First-principles data

Formula & Space group & Case & experimental value & Method & Remark & Result \\
\hline
In$_3$AuRh$_2$Y$_3$ & P$\bar{6}$2m, no. 189 & - & - & PBEsol & - & density of states within about 0.4 eV of the Fermi level 0.613 states/eV per atom \\
Rh$_2$ThB$_2$C(100) slab & I4/mmm, no. 139 & slab thickness = 3.8 Å & - & PBEsol & - & surface energy 2.28 J/m² \\
GdAlO3 perovskite & Pnma & - & ordered moment 6.1 μB (for Gd, below 0.83 of the Néel temperature, neutron diffraction) & r2SCAN & - & largest spin moment on one atom 6.754 μB \\
Ti4CoPt3Si4 & Pm & neutral Ti vacancy (next to 1 Co, 5 Pt, 5 Si and 4 Ti), 24-atom cell, from the pure elements & - & PBEsol & - & formation energy 3.50 eV \\
Cu$_4$CoZr & F$\bar{4}$3m, no. 216 & neutral Co vacancy, 24-atom host supercell & - & mTASK & doubtful & net spin moment of the cell 3.097 μB \\
monoclinic ordered Al$_{0.5}$In$_{0.5}$Br$_3$ & C2, #5 & - & - & rev-vdW-DF2 & - & computed band gap 2.48 eV \\
In$_2$IrSr & - & slab cut parallel to the (001) plane, approx. thickness 8 Å, Al instead of the outermost In & - & PBEsol & - & mean distance to the nearest neighbour 2.647 Å; height between the outermost atoms 6.297 Å; distance from a replaced site to the nearest atom of the rest of the film 2.433 Å \\
MoLaO$_4$ & C2/c, no. 15 & O-site Cl (4-fold site), 1 out of 16 & - & PBEsol & - & density of states within about 0.4 eV of the Fermi level 0.362 states/eV per atom; spin polarisation near the Fermi level 46.68 %; net spin moment of the cell 4.952 μB; largest spin moment on one atom 0.839 μB \\
GaIn$_3$Zn$_2$Mg$_{12}$ & P$\bar{6}$, no. 174 & - & - & SevenNet-0 (machine-learned potential) & - & shear modulus (Hill average) 9.73 GPa; Young's modulus (Hill average) 27.02 GPa; highest zone-centre vibration of the computed cell 221.8 cm⁻¹; energy of mixing from Mg6ZnGa2 and Mg6ZnIn2 in the P-62m structure -0.417 meV/atom; Poisson's ratio (Hill average) 0.389; longitudinal speed of sound in a polycrystal 3.876 km/s \\
Nb2Cr3Co & R-3m & neutral Cr-on-Co antisite, 24-atom cell, from the pure elements & - & HSE06 & doubtful: it includes the strain energy of another functional's geometry & formation energy 0.40 eV \\
BiRhBa$_2$N & P4/mmm, no. 123 & N-site B, 1 out of 6 & - & r2SCAN & - & substitution energy 2.29 eV \\
L12 trinickel aluminide & - & Al-site In, x_In = 25% & - & PBEsol & - & lattice constant a 3.563 Å; mean distance from the doped site to its 12 nearest neighbours 2.568 Å; change in volume per atom 3.753 % \\
V3SiC & Cmcm & N substituting for C, 1 in 6 & - & r2SCAN & - & lattice constant a 3.038 Å; lattice constant b 9.714 Å; lattice constant c 7.739 Å; mean distance from the doped site to its 6 nearest neighbours 2.008 Å; change in volume per atom -0.335 % \\
Co$_3$Fe$_2$Mn(101) slab & P4/mmm, no. 123 & slab thickness = 10.7 Å & - & r2SCAN & doubtful & spin polarisation near the Fermi level 10.48 % \\
AuPd$_6$Fe$_2$ & Fmmm, no. 69 & - & - & EAM (force field) & without LO-TO splitting & highest zone-center phonon frequency 212 cm⁻¹ \\
SiGe$_3$S$_8$ & I$\bar{4}$2m, no. 121 & - & - & r2SCAN+D3(BJ) & doubtful & hole mass (harmonic mean over directions) 1.001 m_e; Poisson's ratio (Hill average) 0.252 \\
Zn$_2$Cu$_9$Zr & C2/m, no. 12 & - & - & LDA & - & density of states within about 0.4 eV of the Fermi level 0.477 states/eV per atom \\
AlCd$_2$CuS$_4$ & I$\bar{4}$, no. 82 & - & - & TASK & - & mean electron effective mass 0.25 electron masses \\
GaPd$_2$Sc(10$\bar{1}$0) slab & P6$_3$/mmc, no. 194 & slab thickness = 7.4 Å & - & optB88-vdW & - & density of states within about 0.2 eV of the Fermi level 0.671 states/eV per atom \\
tellurium trioxide (TeO$_3$) & R$\bar{3}$c, no. 167 & (10$\bar{1}$0) face, slab thickness = 7.2 Å & - & LDA & doubtful: it includes the strain energy of another functional's geometry & surface energy 1.66 J/m² \\
NiVLaP$_2$ & I$\bar{4}$m2, no. 119 & neutral La vacancy, 25-atom host supercell & - & PBEsol & - & mean outward shift of the defect site's first shell of neighbours 0.007 Å; largest shift of a host atom 0.102 Å \\
SrAg2GaS4 & I-42m & (100) surface, 6.7 Å film & - & HISS & doubtful: it includes the strain energy of another functional's geometry & surface energy 0.42 J/m² \\
RbAuTe & P63/mmc & As substituting for Te, 1 in 8 & - & HSE06 & doubtful: it includes the strain energy of another functional's geometry & substitution energy 1.12 eV \\
W3GeSi5 & Fmm2 & neutral Ge-on-W antisite (next to 3 Ge and 7 Si), 27-atom cell, from the pure elements & - & r2SCAN & - & formation energy 5.33 eV \\